First-principles data

compound; space group; system; method; remark; eigenvalue of A(²⁹Si) closest to zero [MHz]; ²⁹Si principal hyperfine coupling constant (intermediate in magnitude) [MHz]; largest-magnitude principal value of the ²⁹Si hyperfine tensor [MHz]
alpha-quartz SiO2; -; (As(Si) + O(i)) complex, charge 0, spin 1/2, about C1 symmetry, nucleus: Si with 4 O at 1.60 to 1.61 Å, 3.57 Å from the atom with the most spin; HSE; the isotropic part lacks core polarization; 1.60; 2.33; 2.53
beta-Si3N4; P6_3/m; (Ge(Si) + O(i)) complex, charge -1, spin 1/2, about C1 symmetry, nucleus: Si with 4 N at 1.72 to 1.75 Å, 2.98 Å from the atom with the most spin; HSE; "this charge is never the stable one; the isotropic part lacks core polarization"; 0.14; 1.89; 1.92
c-Si; -; As(i), charge 0, spin 1/2, about Cs symmetry, nucleus: Si with 1 As at 2.27 Å and 3 Si at 2.28 to 2.37 Å, 2.27 Å from the atom with the most spin; HSE; the isotropic part lacks core polarization; 12.6; 16.1; -17.1
4H-SiC; P6_3mc; (N(C) + V(Si)) complex, 4H polytype, charge -1, spin 1, on the hexagonal site of C and the quasi-cubic site of Si, about Cs symmetry, nucleus: Si with 4 C at 1.84 to 1.90 Å, 1.84 Å from the atom with the most spin, mean of 2 alike; HSE; the isotropic part lacks core polarization; 9.97; 11.7; 12.3
zinc blende Si0.5Ge0.5; -; (B(Ge) + H(i)) complex, an ordered alloy, charge -1, spin 1/2, about C3v symmetry, nucleus: Si with 1 H at 1.75 Å and 3 Ge at 2.37 Å, with the most spin; HSE; "this charge is never the stable one; probably depends on the cell's size; the isotropic part lacks core polarization"; -139; -139; -229
monoclinic HfO2; P21/c; C on O's site next to Si on Hf's site, charge +3, spin 1/2, on the O site with 3 Hf at a mean 2.08 Å, about C1 symmetry, nucleus: Si with 4 O at 1.71 to 1.83 Å and 1 C at 1.84 Å, part of the defect, 1.84 Å from the atom with the most spin; HSE; the isotropic part lacks core polarization; -50.9; -53.3; -69.8
Si2N2O; Cmc2_1; P(Si), charge -2, spin 1/2, about C1 symmetry, nucleus: Si with 3 N at 1.63 to 1.78 Å and 1 O at 1.66 Å, 3.94 Å from the atom with the most spin; HSE; "this charge is never the stable one; the isotropic part lacks core polarization"; -4.17; -4.75; -8.65
hafnon (HfSiO4); -; V(Si), charge -1, spin 1/2, about C1 symmetry, nucleus: Si with 4 O at 1.63 Å, 2.91 Å from the atom with the most spin; HSE; the isotropic part lacks core polarization; 0.31; 0.34; -1.18